## low-density amorphous InGaZnO4 (5.24 g/cm³), O atom (bonded to 1 In, 1 Ga and 1 Zn; 2.97 Å from the defect) at an O vacancy holding one H (charge +1; as H on metal; the missing O was bonded to 1 In and 2 Zn; nearest metals In at 1.9 Å, Zn at 2.2 Å, Zn at 2.3 Å, Zn at 3.3 Å and In at 4.1 Å)
HSE06 on r2SCAN geometries results
remark: such values missed their lab check; a learned potential made the glass; includes a lasting rearrangement of the glass
quadrupole coupling C_Q of ¹⁷O: -5.11 MHz

## supported Rh4 cluster on low-cristobalite SiO2(101) covered with OSiMe3 at 2.4 groups/nm² and OH at 2.4 groups/nm², best structure from the search, no reaction with the substrate
r2SCAN+rVV10 results
remark: this method missed its lab check; an atom lies within the surface; may include a change of the surface itself; rests on an intact structure that is metastable against reacting with the surface
binding energy per atom against isolated adatoms (positive if bound): 1.18 eV
energy to detach one atom as an isolated adatom: 2.15 eV